First-principles data

Within DFT (PBEsol), ordered Na3AlAs0.5P1.5 in Cm is found to have an average electron effective mass of 0.19 m0.